Calculated properties

[DFT-LDA] rhombohedral BiAlO3, Zr at the Al position, 1 in 8 (remark: doubtful: it includes the strain energy of another functional's geometry): substitution energy E_sub = 0.99 eV
[r2SCAN meta-GGA] CoO2, Ni at the Co position in a sheet, 1 in 12: substitution energy E_sub = 0.37 eV
[HSE06 hybrid DFT] TiVAl2 (P4/mmm), Sc substituting for Ti, 1 in 9: substitution energy E_sub = 0.29 eV
[DFT-LDA] rhombohedral Cs4PbBr6, In at the Pb position, 1 in 4 (remark: doubtful: it includes the strain energy of another functional's geometry): substitution energy E_sub = 0.70 eV